DFT results

With r²SCAN, we obtain for Bi2 O10 Se1 Te2 (space group C2/c) a formation enthalpy of -1.12 eV per atom.
Calculations on Co1 Fe4 O8 Zn1 (space group F-43m) (at 600 K) with r²SCAN+U yield a 50% quantile of the κL-weighted phonon frequency distribution of 60 cm-1 and a 90% quantile of the κL-weighted phonon frequency distribution of 155 cm-1.
Calculations on As1 In1 Se1 (space group Pnma) with r²SCAN+rVV10 and r²SCAN yield a position of the strongest infrared absorption band of 177 cm-1, an absolute infrared intensity of the most intense band of 157 km/mol, a total integrated IR intensity of 408 km/mol and an ωLO,max of 245 cm-1.
Calculations on positive charge carriers (holes) in Cu1 Nb13 O33 (space group C2/m) with r²SCAN+SOC (remark: The undoped crystal's own electrons and holes change the coefficient by 10 μV/K or more up to 10¹⁹ per cm³ at 900 K, and the second set's often at heavier doping and lower temperature too. Those values, of which some even have their sign reversed, hang on the gap, and on giving electrons and holes the same relaxation time. r2SCAN usually makes a gap too narrow. HSE06 gives these bands a gap of 1.96 eV; The holes are so heavy that they may hop rather than move in bands, which the calculation assumes) yield a thermoelectric power at 900 K and a carrier density of 1e+18 cm⁻³ of -167 μV K⁻¹, a thermoelectric power at 900 K and a carrier density of 1e+19 cm⁻³ of 451 μV K⁻¹, a thermoelectric power at 900 K and a carrier density of 1e+20 cm⁻³ of 287 μV K⁻¹ and a thermoelectric power at 900 K and a carrier density of 1e+21 cm⁻³ of 84 μV K⁻¹.